compound, system, method, remark, "q_Hf (IAO, ground state) [e]"
(001)Si/HfO2 structure, Hf atom (bonded to 6 O at 2.00 to 2.31 Å and 1 F at 2.66 Å; bonded to the added F; 3.1 Å into the amorphous HfO2 from the interface) at an O vacancy with added F (charge +1; 0.5 Å into the amorphous HfO2 from the interface) in a stack, HSE06 hybrid DFT, one small model of the interface, 1.53